Q: What does r2SCAN+rVV10 give for Ga₃S₄ [P1, #1]?
A: The computed direct gap Eg^dir is 1.54 eV.

Q: What does PBEsol give for ZrNbFe₄ [F-43m, #216] (remark: the magnetic order is undecided)?
A: The magnetization M is 0.88 μB per atom.

Task: estimate the r2SCAN+rVV10 result for MgSnN₂ [R-3m, #166].
Answer: cell volume per atom 11.1 Å³/atom

Task: estimate the r2SCAN result for Hf₅Nb₃ [Im-3m, #229].
Answer: formation energy 0.19 eV/atom

Q: What does diffusion Monte Carlo on cohesion (with LDA's fixed nodes) give for Ca₃AsP [Pnma, #62]?
A: The diffusion Monte Carlo cohesive energy is 3.59 eV/atom.

Q: What does r2SCAN+U give for AlVO(BO₃) [Pnma, #62]?
A: The modulus of elasticity in shear is 93 GPa and the Young's modulus is 239 GPa.

Q: What does r2SCAN+rVV10 give for Cr₄Sb₂P₃ [P2₁/m, #11]?
A: The largest site-resolved magnetic moment is 3.22 μB, the magnetic polarization J is 0.00 T, the absolute DOS spin polarization at EF is 0.00 % and the ferromagnetic stabilization energy relative to the lowest competing magnetic order is -68 meV per magnetic atom.

Task: estimate the r2SCAN result for Sc3Ge [P21/m].
Answer: formation energy -0.49 eV/atom

Q: What does PBEsol give for InSi [Cccm, #66]?
A: The formation energy is 0.03 eV/atom.

Q: What does r2SCAN give for K₄FeTe₃ [C2/c, #15]?
A: The mass density is 3.12 g/cm^3, the ΔE vs. competing phases is 34 meV atom⁻¹ and the cohesive energy per atom is 2.82 eV/atom.

Q: What does G0W0@r2SCAN give for Ba3Sr5Si16 [Pm] (start: r²SCAN)?
A: The minimum direct gap from r²SCAN-based G₀W₀ is 1.53 eV and the G₀W₀/r²SCAN gap difference Eg(direct) − Eg(fundamental) is 0.15 eV.

Q: What does r2SCAN give for cubic SrTiO₃ [Pm-3m, #221]?
A: The mass density is 5.11 g/cm^3, the ΔE vs. competing phases is -46 meV atom⁻¹ and the cohesive energy per atom is 6.45 eV/atom.
In experiments on it, the density is 5.11 g/cm³ (theoretical full density).

Q: What does BEEF-vdW give for ScMo(BO₃)₂ [C2/c, #15]?
A: The mass density is 4.15 g/cm^3 and the ΔE vs. competing phases is 66 meV atom⁻¹.

Task: estimate the r2SCAN+U result for ZrV₂O₆ [C2/m, #12].
Answer: magnetization M 0.00 μB per atom

Task: estimate the r2SCAN result for ordered Ba₁.₅Sr₀.₅MgIrO₆ [Pn-3m, #224].
Answer: cell volume per atom 12.9 Å³/atom

Q: What does HSE06 give for CsK2LiGe2Si2 [Pnma]?
A: The computed energy band gap is 1.95 eV.

Task: estimate the r2SCAN result for Ti₃Mn₄Sb [Im-3m, #229].
Answer: bulk modulus K 47 GPa

Task: estimate the r2SCAN result for YMgScZrO₆ [R3, #146].
Answer: modulus of elasticity in shear 78 GPa and Young's modulus 200 GPa

Q: What does r2SCAN give for NiMnTi2N4 [P2/c]?
A: The formation energy is -1.01 eV/atom.

Task: estimate the r2SCAN result for the (20-23) surface of Nb2Mn3Al [P63/mmc].
Answer: surface energy per unit area 2.42 J m-2

Q: What does r2SCAN give for MoCrSi₄ [Cmmm, #65]?
A: The magnetization M is 0.00 μB per atom.

Q: What does r2SCAN give for Y₉Fe₄Ni₂ [P-1, #2]?
A: The ΔE vs. competing phases is 123 meV atom⁻¹ and the DOS(EF) is 0.81 per eV per atom.

Q: What does r2SCAN give for Li₄CoFeS₄ [Cm, #8]?
A: The mass density is 2.62 g/cm^3 and the cohesive energy per atom is 3.82 eV/atom.

Q: What does r2SCAN give for Sn₃Si₃Bi [P-3m1, #164]?
A: The magnetization M is 0.00 μB per atom.